Simulation summary

We ran r²SCAN on trigonal Pt$_{7}$IrO$_{15}$F(0001) surface (No. 144) (remark: may be polar) and found that its surface energy is 1.45 J/m2.

When the (100) surface of Hf2GaAl (P21/c) is calculated with r²SCAN, the surface energy is 1.79 J/m2.

When orthorhombic CuInHfSe$_{3}$(010) surface (No. 63) (another cut) is calculated with r2SCAN+rVV10 (remark: may be polar), the surface energy is 0.52 J/m2.

When hexagonal Ti$_{2}$Ta$_{2}$AlC$_{3}$(0001) surface (No. 194) is calculated with r²SCAN, the surface energy is 2.63 J/m2.

We ran r²SCAN on cubic W$_{3}$Ru$_{3}$C(110) surface (No. 227) and found that its surface energy is 2.74 J/m2.

When the (112) surface of Cs4TeO5 (I4) is calculated with r²SCAN, the surface energy is 0.29 J/m2.

We ran r²SCAN on the (110) surface of Heusler Pd2MnSb (Fm-3m) and found that its surface energy is 0.89 J/m2.

When monoclinic Zn$_{9}$In$_{14}$Te$_{6}$Se$_{24}$(112) surface (No. 5) is calculated with r2SCAN+rVV10 (remark: perhaps lowered by a distortion), the surface energy is 0.57 J/m2.

When triclinic Ca$_{17}$CuMo$_{5}$ReO$_{36}$(10-2) surface (No. 1) is calculated with r²SCAN (remark: perhaps lowered by a distortion), the surface energy is 0.97 J/m2.

When the (211) surface of Na4Cu6Mg2As4SeS12 (I-42m) is calculated with r²SCAN (remark: may be polar), the surface energy is 0.39 J/m2.

We ran r²SCAN on tetragonal Pb$_{15}$NiS$_{32}$(112) surface (No. 79) (no spin) (remark: may be polar) and found that its surface energy is 0.34 J/m2.

We ran r²SCAN on tetragonal PbSiC$_{2}$(001) surface (No. 122) (remark: may be polar) and found that its surface energy is 1.26 J/m2.